Computed values

DFT-HSE06 gives SnGeSi (P3m1) (-1% biaxial strain in the (0001) plane) a lowest optical phonon at the zone centre (negative if imaginary) of 48.66 cm⁻¹.

DFT (LDA) gives NiAs-type magnesium telluride (P6₃/mmc, #194) ((11-20) biaxial strain, ε = -3%) a calculated band gap of 0.6 eV. Measurements on unstrained MgTe (phase not stated) find a band gap of 3.49 eV.

DFT-HSE06 gives ordered BeZnSe₀.₅S₁.₅ (C2, #5) a calculated band gap of 3.9 eV.

MACE-MPA-0 (machine-learned potential) predicts that BeOsGe (I4mm) (remark: without LO-TO splitting) has a highest zone-center phonon frequency of 424 cm⁻¹.

rev-vdW-DF2 gives Ba3SeTe2 (Immm) a volume of 41 Å³ per atom.

DFT-PBEsol gives rubidium tantalate (RbTaO₃) (Cmmm, #65) (with the lattice vectors of KTaO₃) a calculated smallest direct gap of 2.697 eV.

PET-OMat-S (machine-learned potential) predicts that InNi₂Ba₂ (R-3m, #166) (remark: without LO-TO splitting) has a highest zone-center phonon frequency of 206 cm⁻¹.

SOGGA gives Ir₄Fe (I4/m, #87) (remark: not the ground state) a volume of 13 Å³ per atom.

DFT-HSE06 gives Ga₃CuP₂Se₂ (P-4m2, #115) a volume of 21 Å³ per atom.

vdW-DF3-opt2 gives Ga₂Ni₄ZrLa (P-6m2, #187) a volume of 16 Å³ per atom.

DFT-PBEsol gives Li3ClI2 (Imm2) a static dielectric constant of 5.

optPBE-vdW gives RuPSe (P2₁/c, #14) (remark: without LO-TO splitting) a highest zone-center phonon frequency of 365 cm⁻¹.

DFT-r2SCAN predicts that NiCo₂RuSi₈ (P4/mmm, #123) ((001) biaxial strain, ε = +2%) has a strain normal to the (001) plane of -3.110 %.

EAM (force field) gives NiCoZr₂ (P2₁/m, #11) (at a pressure of 8 GPa) (remark: doubtful: it relaxed to a cell whose proportions differ from the given one's by over 8%; without LO-TO splitting) a highest zone-center phonon frequency of 307 cm⁻¹.

DFT-HSE06 gives NiPtCo₄ (P6/mmm, #191) (at a pressure of 6 GPa) a calculated band gap of 0.0 eV.

DFT-PBEsol gives AgSnI3 (P1) (remark: doubtful) a mean distance to the nearest neighbour of 2.884 Å, a lattice constant a of 4.384 Å, a lattice constant b of 6.381 Å and a lattice constant c of 7.306 Å.

DFT-r2SCAN gives Lu₃LaO₆ (R3, #146) a static dielectric constant of 17.

DFT (LDA) predicts that MnCo2Sn (Fm-3m) (-3% uniaxial strain along [110]) has a calculated band gap of 0.0 eV.

PET-MAD-S 1.6 (machine-learned potential) gives SnCaBaF₈ (Cm, #8) a transverse speed of sound in a polycrystal of 1.940 km/s and an elastic Debye temperature of 258.3 K.

DFT-HSE06 gives SnPb₂S₃ (P-3m1, #164) a calculated smallest direct gap of 0.287 eV.

PBEsol+DMFT predicts that PbRuTeO6 (P312) has a largest lasting moment of a d shell in the paramagnet of 1.685 μB and a largest instantaneous moment of a d shell of 2.054 μB.

DFT-HSE06 predicts that In5NP2As2 (R3m) (-0.8% biaxial strain in the (0001) plane) has a calculated band gap of 0.0 eV.

DFT (LDA) gives diindium trioxide (In₂O₃) (P6₃/mmc, #194) (at a pressure of 6 GPa) a lowest optical phonon at the zone centre (negative if imaginary) of 62.27 cm⁻¹.

PET-OMAD-S (machine-learned potential) predicts that ZnCu₂Hf (Fm-3m, #225) has a volume of 14 Å³ per atom.

PET-OMat-S (machine-learned potential) predicts that PdCeP (P6₃/mmc, #194) (remark: without LO-TO splitting) has a highest zone-center phonon frequency of 294 cm⁻¹.

DFT-HSE06 gives Cu2B2STeSe2 (C2) a calculated band gap of 2.0 eV.

DD-r2SCANH gives Ga2S3 (Pbcn) a calculated band gap of 1.7 eV. As measured, Ga2S3 (α, monoclinic, Cc) has an optical gap of 3.44 eV.

r2SCAN+SOC gives MoTi₂Si (Ama2, #40) a volume of 15 Å³ per atom.

DFT-r2SCAN gives Cu₅Ag (P4/mmm, #123) (at a pressure of 10 GPa) a density of states within about 0.2 eV of the Fermi level of 0.277 states/eV per atom.

DFT-r2SCAN predicts that CrNi5 (Cmmm) has a density of 8.823 g/cm³, a mean distance to the nearest neighbour of 2.466 Å, a lattice constant a of 3.506 Å, a lattice constant b of 10.52 Å, a lattice constant c of 3.526 Å and a mean distance from the Cr site to its 12 nearest neighbours of 2.489 Å.

DFT-PBEsol predicts that AlCuMo₂ (P4/mmm, #123) has a resistivity times mean free path, ρλ (in the basal plane) of 8.049 10⁻¹⁶ Ω m² and a resistivity times mean free path, ρλ (along c) of 12.79 10⁻¹⁶ Ω m².

MS-PBEl predicts that MoWNb (P3m1, #156) has a calculated band gap of 0.0 eV.